Simulation summary

## CrB-type NbB (111) surface
r²SCAN results
r2SCAN molecular adsorption energy of NH3: -1.23 eV

## rhombohedral AlF3 (11-20) surface
r²SCAN results
surface energy σ: 1.13 J/m^2